Calculated properties

compound, symmetry, system, method, remark, result
adsorbate-free Mo(110), -, "C atom (in C4H11NSi; bonded to 2 H, N and C, and to Mo of the surface) of reacted SiH3(NEt2) (split into C4H11NSi (on Mo) and 2 × H (on Mo)), coverage 0.89 per nm²", RPBE ΔSCF on r2SCAN+rVV10 geometries, not checked against measurements; other products may be lower, "core-level C 1s binding-energy shift (relative to C bonded to 2 H, N and C in gaseous SiH3(NEt2), after adding the adsorbate-free surface's work function) -0.87 eV"
non-crystalline In-Zn oxide of metal composition In:Zn = 2:1, -, "Zn atom (with a share of the trapped electrons; neighbours O at 1.92, 2.00 and 2.02 Å; nearest metal Zn at 2.41 Å; 1.82 Å from the defect) at an O vacancy with one H 3.7 Å away (charge -1; as H on metal; the missing O was bonded to 1 In and 2 Zn; the metals nearest to the vacant site are Zn at 1.7 Å, In at 1.8 Å, Zn at 1.8 Å, Zn at 3.0 Å and In at 3.4 Å)", r2SCAN, "not checked against measurements; a learned potential made the glass; it may ionize in a larger cell; metals trap two of the electrons, and in HSE06 such forms are almost never as stable as charge +1; without the cell's charged background, about 0.2 eV higher per unit of positive charge; with the core hole its sign may differ", initial-state Zn 1s binding-energy shift (relative to its element's mean in the defect-free film) 0.50 eV; initial-state Zn 1s binding-energy shift (relative to the same atom without the defect) 0.75 eV
4H-silicon carbide, -, "Cl_C-F_i pair, on the hexagonal site of C, net spin 1 μB at charge +1 and 0 μB at charge 0", r2SCAN, depends on the cell's size; such values missed their lab check, "relaxation energy (charge +1, from the geometry of charge 0) 0.36 eV; Huang Rhys factor (charge +1, from the geometry of charge 0) 6.0; effective phonon energy (charge +1, along the +1/0 configuration coordinate) 52 meV; relaxation energy (charge 0, from the geometry of charge +1) 0.24 eV; Huang Rhys factor (charge 0, from the geometry of charge +1) 4.0; effective phonon energy (charge 0, along the +1/0 configuration coordinate) 48 meV"
amorphous In-Ga oxide (In:Ga = 1:5), -, "O atom (bonded to 3 Ga; 3.18 Å from the defect) at an O vacancy (charge 0; the missing O was bonded to 3 Ga; nearest metals Ga at 1.4 Å, Ga at 1.7 Å, Ga at 2.1 Å, Ga at 3.1 Å and Ga at 3.6 Å)", LAK on r2SCAN geometries, such values missed their lab check; a learned potential made the glass, quadrupole coupling C_Q of ¹⁷O 2.47 MHz
Si2N2O (disilicon dinitride oxide), Cmc21, "Cr_Si, charge -2, spin 2, about C1 symmetry, nucleus: N with 2 Si at 1.65 Å and 1 Cr at 2.02 Å, 2.02 Å from the atom with the most spin", PBEsol on HSE06 geometries, -, isotropic ¹⁴N hyperfine coupling a -3.44 MHz; axial ¹⁴N hyperfine coupling b (A∥ = a + 2b) 0.25 MHz; quadrupole coupling eQVzz/h of ¹⁴N -1.34 MHz; net spin on the atom (in its Voronoi cell) 0.054 electrons
wet-etch step in which HF and H3O⁺ in water jointly break the Si-N bond of the SiCN cluster model SiF3-NHSi(CH3)3, -, "3 further explicit waters, etchant at 1 mol/L, its parts already together, associative path", r2SCAN-D4/SMD//B3LYP-D4, this method missed its lab check, "Gibbs energy of the reactant complex relative to the separated reactants (25 °C) 30.3 kJ/mol; Gibbs energy of the intermediate relative to the separated reactants (adduct, 25 °C) -33.3 kJ/mol; Gibbs energy of the second transition state relative to the separated reactants (Si-N breaks, 25 °C) 24.1 kJ/mol; Gibbs energy of the product complex relative to the separated reactants (25 °C) -80.6 kJ/mol"
BiSbTe3, P2/m, "Au_i, an ordered alloy", HSE06, -, "distance from the Au atom to its nearest neighbour, Te (charge +1) 2.61 Å"
C (carbon), Fd-3m, "Si_C-v_C pair, charge +1, spin 1/2, about C2h symmetry, nucleus: C with 4 C at 1.52 to 1.55 Å, 1.52 Å from the atom with the most spin, mean of 4 alike", HSE06, -, principal ¹³C hyperfine value (smallest in size) -0.75 MHz; principal ¹³C hyperfine value (middle in size) -6.97 MHz; principal ¹³C hyperfine value (largest in size) -7.31 MHz; core-polarization part of the isotropic ¹³C hyperfine coupling -1.21 MHz
bare Nb(110) substrate, -, "ordered monolayer of the carboxylic acid C7H6O2 (R-COOH → RCOO* + ½ H2, R = phenyl)", r2SCAN+rVV10 on rev-vdW-DF2 geometries, "this kind of calculation missed its lab check; at one density or more, a carboxylate has bent over, and binds through its carbon too", "packing density with the lowest energy per molecule (out of 3.72, 4.34 and 5.21) 3.72 molecules/nm²"
H-capped Si0.5Ge0.5(100)-(2×1) (one H per dimer atom) after uptake of 3.3 HCl per nm², -, "removal of one surface atom as SiCl4(g), 1.23 nm² cell", HSE06//r2SCAN+rVV10, "not checked against measurements; a rebuilt layer, which a real surface needn't reach; an upper bound; one random arrangement of the alloy", "removal energy (at the easiest site found, with any ligands taken from the surface) 1.68 eV"
zinc-blende GaAs, F-43m, "B on Ga's site next to interstitial H, charge 0, spin 1/2, about C3v symmetry", DD-PBE0 on HSE06 geometries, -, net spin on all the As atoms 0.66 electrons; net spin on all the B atoms 0.11 electrons; net spin on all the Ga atoms 0.11 electrons; net spin on all the H atoms 0.12 electrons
zinc blende Zn0.67Mg0.33O with Ce on 4.17% of the cation sites and compensating vacancies on 4.17% of the cation sites, -, "stress-free, one quasi-random Zn28Mg16Ce2O48 cell", r2SCAN+rVV10, -, effective coordination number of Zn 4.0; mean bond length of Zn 1.969 Å; effective coordination number of Mg 4.0; mean bond length of Mg 1.958 Å; effective coordination number of Ce 4.6; mean bond length of Ce 2.198 Å
additional F atom in a-Ta50C25N25, -, "in one cell, at the highest saddle of the easiest endless path, with nearby atoms Ta 2.10, Ta 2.16, N 2.23, N 2.25, Ta 2.40, Ta 2.57 Å away, without zero-point energy", r2SCAN, "not checked against measurements; a site's energy may be too low, if the glass itself settled; a most stable site has a host atom moved to another place, and a lower one may have been missed; an unconverged hop may be higher; for H in metallic glasses such barriers are mostly above the measured ones; a learned potential made the glass", activation energy of diffusion 3.01 eV
pristine RuAl(110), -, "ordered monolayer of the carboxylic acid C13H26O2 (R-COOH → RCOO* + ½ H2, R = dodecyl), 3.19 molecules per nm², 2 per cell", BEEF-vdW on rev-vdW-DF2 geometries, this kind of calculation missed its lab check; r2SCAN+rVV10's magnetism here may be an artefact; such changes were mostly too negative, change in work function on coating -0.97 eV
hexagonal ruthenium, P6_3/mmc, "Cl-H complex (off-center substitutional Cl at the Ru site, interstitial H), 96-site cell, pair separation 3.47 Å, no common host neighbours, Cl with 3 and H with 6 Ru neighbours", r2SCAN, -, change in the relaxation volume on pairing -0.1 Å³; largest displacement of a host atom 0.08 Å; Bader charge of Cl -0.47 e; shortest Cl-Ru distance 2.30 Å; displacement of Cl off the lattice site 0.55 Å; Bader charge of H -0.21 e
2-atom Co cluster on α-SiO2(101) (cristobalite) with a surface Cl density of 4.9 nm⁻², -, "lowest form found, unreacted with the surface", r2SCAN+rVV10, "this method missed its lab check; rests on an intact structure that is metastable against reacting with the surface; the flat form may be barely stable, or a saddle; the reference is hcp Co, though this method puts fcc lower", energy per atom relative to the bulk metal 3.47 eV
P21/c monoclinic phase of ZrO2 with La dopants on 3.12% of cation sites and V co-dopants on 3.12%, -, "stress-free, one quasi-random Zr30LaVO64 cell", r2SCAN+rVV10, -, monoclinic angle 98.9 degrees; volume per cation site 35.51 Å³
reaction of Zr(OH)3-NHZr(OH)3 (a model cluster for the oxidized zirconium nitride surface) with H2O2 in water that breaks the Zr–N bond without O–O cleavage, -, "3 further explicit waters, etchant at 1 mol/L, a path on which the metal first binds the new group", ωB97M-V/SMD//B3LYP-D4, "this method missed its lab check; the metal has fewer neighbors than in many solids, so may react far more easily than its film; the metal may hold too few waters; ωB97M-V's barriers on metals are below measured ones; forms with a further bridge, which can be much lower, were left out", gas-phase electronic part of the Gibbs energy barrier at 25 °C 64.5 kJ/mol; continuum solvation part of the Gibbs energy barrier at 25 °C -2.7 kJ/mol; zero-point part of the Gibbs energy barrier at 25 °C -5.1 kJ/mol; thermal enthalpy part of the Gibbs energy barrier at 25 °C -1.9 kJ/mol; entropic (-TΔS) part of the Gibbs energy barrier at 25 °C 3.8 kJ/mol
the aqueous cleavage of the Si-N bond of Si(OSiH3)(NH2)2-NHSiH3 (a cluster model of silicon oxynitride) by H2PO4⁻, -, "3 further explicit waters, etchant at 1 mol/L, associative path", ωB97M-V/SMD//B3LYP-D4, this method missed its lab check, electronic energy of the product complex relative to the separated reactants -79.6 kJ/mol
TiN(100) clean surface, -, "reaction SiH2(NEt2)2 → SiH2(NEt2)* + NEt2* (dissociative adsorption), 1.16 nm² cell", r2SCAN+rVV10, crowded by its periodic images; its electronic state is in doubt, zero-point correction to the activation barrier (from the adsorbed state) -0.09 eV; zero-point correction to the transition-state energy (relative to the separated reactants) -0.03 eV
wurtzite aluminum nitride, -, "Fe_Al, charge 0, spin 5/2, about C3v symmetry, nucleus: N with 3 Al at 1.88 to 1.89 Å and 1 Fe at 1.95 Å, 1.95 Å from the atom with the most spin, mean of 3 alike", HSE06, -, net p spin on the atom (in its PAW sphere) 0.104 electrons
Cd-alloyed rock-salt MgO containing 2 Cd in place of Mg per 16 formula units, -, "one quasi-random cell, stress-free, space group Fmmm, pseudocubic axes a ≤ b ≤ c", LDA, the same calculation in r2SCAN+rVV10 missed its lab check, soft-mode frequency along a 313 cm-1; soft-mode frequency along b 313 cm-1; soft-mode frequency along c 302 cm-1; soft-mode share of the ionic permittivity along a 0.18; soft-mode share of the ionic permittivity along b 0.18; soft-mode share of the ionic permittivity along c 0.24
bare Al(111), -, "ordered monolayer of the phosphonic acid C11H23O3P (R-PO(OH)2 → RPO3H* + ½ H2, R = undec-10-enyl), 4.84 molecules per nm², 1 per cell", BEEF-vdW on rev-vdW-DF2 geometries, not checked against measurements, work function of the uncoated surface 4.32 eV
monoclinic ZrO2, P21/c, "Hf on Zr's site next to interstitial F, charge -1, atom: F with 3 Zr at 2.18 to 2.44 Å and 6 O at 2.28 to 2.63 Å, part of the defect", r2SCAN ΔSCF, "such values missed their lab check, which had only other elements", core-level F 1s binding-energy shift (relative to F on O's site at charge +1) -1.94 eV; initial-state part of the F 1s shift (relative to F on O's site at charge +1) -1.75 eV; final-state (screening) part of the F 1s shift (relative to F on O's site at charge +1) -0.19 eV
monoclinic HfO2, P21/c, "Lu on Hf's site next to Ta on Hf's site, charge +1, spin 1/2, about C1 symmetry, nucleus: O with 2 Hf at 2.14 to 2.16 Å and 1 Lu at 2.33 Å, with the most spin", HSE06, -, isotropic ¹⁷O hyperfine coupling a -44.4 MHz; axial ¹⁷O hyperfine coupling b (A∥ = a + 2b) -119 MHz; quadrupole coupling eQVzz/h of ¹⁷O -14.4 MHz; field-gradient asymmetry η 0.27; net spin on the atom (in its Voronoi cell) 0.805 electrons; net s spin on the atom (in its PAW sphere) 0.011 electrons
amorphous indium gallium zinc oxide with an atomic ratio of In:Ga:Zn = 1:2:1, -, "Ga atom (bonded to 4 O; 2.46 Å from the defect) at interstitial H (charge +1; as a hydroxyl; nearest metals Ga at 2.5 Å, Zn at 2.5 Å, Zn at 2.6 Å, In at 2.8 Å and Ga at 3.0 Å)", r2SCAN, "not checked against measurements; a learned potential made the glass; without the cell's charged background, about 0.2 eV higher per unit of positive charge; with the core hole its sign may differ", initial-state Ga 1s binding-energy shift (relative to its element's mean in the defect-free film) 0.05 eV; initial-state Ga 1s binding-energy shift (relative to the same atom without the defect) 0.19 eV
Si–O bond cleavage in Si(OH)3-OH by H2O in the aqueous phase, -, "6 further explicit waters, in pure water, an alternative to the lowest path found, associative path", ωB97M-V/SMD//B3LYP-D4, this method missed its lab check, Gibbs energy barrier at 25 °C (largest rise from the reactants or any minimum reached first) 83.6 kJ/mol
HfZrO4 (HZO), Pc, "F_O-La_Hf pair, polar orthorhombic phase, Hf and Zr in alternate (001) planes, charge +1, spin 1/2, on the O site with 1 Hf and 2 Zr at a mean 2.11 Å, about C1 symmetry, nucleus: Zr with 7 O at 2.02 to 2.29 Å, 4.02 Å from the atom with the most spin", r2SCAN on HSE06 geometries, "a lower, rearranged state exists", quadrupole coupling eQVzz/h of ⁹¹Zr 23.4 MHz; net spin on the atom (in its Voronoi cell) 0.007 electrons
cubic SrTiO3, Pm-3m, "Re on Ti's site, with the pure elements as reservoirs", rev-vdW-DF2 with HSE06 band edges, not checked against measurements, formation energy with Fermi level in mid gap 3.21 eV; most stable charge with Fermi level in mid gap 3 e
amorphous-phase CaMgSi2O6, -, "one triplet O2 molecule, at one cell's bottleneck, in a ring of 2 Ca, 1 Mg, 4 Si and 7 O atoms, centred 2.2 Å from the nearest atom of the undisturbed glass, closest contact O to O 2.40 Å", r2SCAN on r2SCAN+rVV10 geometries, not checked against measurements; a learned potential made the glass; bonds of the glass change; the search can miss sites where the gas takes an electron or reacts, "barrier to permeation (highest point of the easiest path through the glass, relative to the free gas) 1.52 eV; barrier to diffusion (highest point of the easiest path through the glass, relative to the lowest site) 1.60 eV"
MoSi2, I4/mmm, "cleavage through a sheet of Zr on Mo sites in the (001) plane, C11b structure, 2.44 Zr per nm² or 1 per 4 primitive cells of the plane, neutral cell, cut between atomic planes 1.33 Å apart, with Si outermost on both sides", RPBE on rescaled r2SCAN geometries, not checked against measurements, "change in the rigid work of separation per Zr atom (from the pure crystal's) -0.69 eV; peak traction (in rigid separation, estimated at r2SCAN's peak opening) 30.5 GPa; relative change in the peak traction (from the pure crystal's, estimated at r2SCAN's peak opening) -5.2 %"
the reaction Ni(CH2CHCH2)(Cp)* → Ni(CH2CHCH)(Cp)* + H* on Ni-terminated δ-Ni2Si(100) (axes b < a < c) precovered with 1.9 CH2CHCH2 per nm², -, 1.05 nm² cell, harmonic transition-state theory on r2SCAN+rVV10//rev-vdW-DF2, "the same calculation in rev-vdW-DF2 missed its lab check on clean surfaces' barriers; the layer rearranges into a higher form than its reference, and a lower one may exist; may be too fast, as any rise to the separated fragments isn't counted", "log10 of the reaction probability per collision from the gas (300 °C, if the layer doesn't block it) 0.0"